Computed values

| crystal | symmetry | theory | remark | result | experiment |
|---|---|---|---|---|---|
| InSiO3 | P-31m | r2SCAN | - | electronic dielectric constant 3.58; ionic dielectric constant 4.56; index of refraction 1.89; Δn 0.195; sub-bandgap reflectance 0.095; electronic dipole polarizability 7.35 Å³ per formula unit | - |
| orthorhombic Sr₂InSbS₅ | Cmc2₁, #36 | HSE06 | - | electronic dielectric constant 6.54; index of refraction 2.56; Δn 0.290; sub-bandgap reflectance 0.192; electronic dipole polarizability 34.2 Å³ per formula unit | - |
| P2TeS8 | C2/m | r2SCAN and r2SCAN+rVV10 | has imaginary modes | electronic dielectric constant 7.70; index of refraction 2.78; Δn 1.538; sub-bandgap reflectance 0.221; electronic dipole polarizability 47.7 Å³ per formula unit; highest polar LO phonon frequency 610 cm-1 | - |
| tetragonal lithium calcium germanate | I-42m, #121 | HSE06 | - | electronic dielectric constant 3.02; index of refraction 1.74; Δn 0.011; sub-bandgap reflectance 0.072; electronic dipole polarizability 8.30 Å³ per formula unit | - |
| cubic NaNiH₃ | Pm-3m, #221 | HSE06 | - | electronic dielectric constant 6.86; index of refraction 2.62; Δn 0.000; sub-bandgap reflectance 0.200; electronic dipole polarizability 6.16 Å³ per formula unit | - |
| orthorhombic C₃HO₆Tb | Pnma, #62 | HSE06 | - | electronic dielectric constant 2.80; index of refraction 1.67; Δn 0.043; sub-bandgap reflectance 0.063; electronic dipole polarizability 10.7 Å³ per formula unit | - |
| Ag2MgScF7 | Imm2 | r2SCAN | - | electronic dielectric constant 2.49; index of refraction 1.58; Δn 0.017; sub-bandgap reflectance 0.050; electronic dipole polarizability 12.0 Å³ per formula unit; highest polar LO phonon frequency 605 cm-1 | - |
| orthorhombic strontium orthogermanate | Pna2₁, #33 | r2SCAN | - | electronic dielectric constant 3.23; ionic dielectric constant 9.34; index of refraction 1.80; Δn 0.018; sub-bandgap reflectance 0.081; electronic dipole polarizability 10.6 Å³ per formula unit | - |
| monoclinic KCr₃O₈ | C2/m, #12 | HSE06 | - | electronic dielectric constant 3.62; index of refraction 1.90; Δn 0.243; sub-bandgap reflectance 0.097; electronic dipole polarizability 19.8 Å³ per formula unit | - |
| monoclinic YAg(CO₃)₂ | C2/c, #15 | HSE06 | - | electronic dielectric constant 2.96; index of refraction 1.72; Δn 0.131; sub-bandgap reflectance 0.070; electronic dipole polarizability 11.6 Å³ per formula unit | - |
| orthorhombic Y₂TeSe₂ | Immm, #71 | r2SCAN and r2SCAN+rVV10 | - | electronic dielectric constant 6.83; ionic dielectric constant 7.57; index of refraction 2.61; Δn 0.212; sub-bandgap reflectance 0.199; electronic dipole polarizability 24.9 Å³ per formula unit | - |
| orthorhombic K₂NiP₂ | Cmcm, #63 | HSE06 | - | electronic dielectric constant 5.96; index of refraction 2.44; Δn 0.565; sub-bandgap reflectance 0.176; electronic dipole polarizability 18.2 Å³ per formula unit | - |
| monoclinic Ag₃F₈ | P2₁/c, #14 | r2SCAN and HSE06 | - | electronic dielectric constant 3.43; index of refraction 1.85; Δn 0.476; sub-bandgap reflectance 0.089; electronic dipole polarizability 16.0 Å³ per formula unit; highest polar LO phonon frequency 620 cm-1 | - |
| Bi2O3 | P-421c | r2SCAN | - | electronic dielectric constant 5.71; ionic dielectric constant 28.4; index of refraction 2.39; Δn 0.027; sub-bandgap reflectance 0.168; electronic dipole polarizability 12.7 Å³ per formula unit | Bi2O3 (P21/c): refractive index 2.45 (at 589 nm) |
| orthorhombic BaBr2 | Pnma | r2SCAN and r2SCAN+rVV10 | - | electronic dielectric constant 3.49; ionic dielectric constant 5.88; index of refraction 1.87; Δn 0.013; sub-bandgap reflectance 0.091; electronic dipole polarizability 10.9 Å³ per formula unit | refractive index 1.75 (single value) |
| orthorhombic gallium ferrite | - | r2SCAN+U and HSE06 | - | electronic dielectric constant 4.61; ionic dielectric constant 12.5; index of refraction 2.15; Δn 0.070; sub-bandgap reflectance 0.133; electronic dipole polarizability 6.82 Å³ per formula unit | - |